formula	space group	case	method	remark	surface energy [J m⁻²]
trigonal RbK5P2 (11-20)	P3m1	5.7 Å slab	vdW-DF-cx	doubtful: it includes the strain energy of another functional's geometry	0.3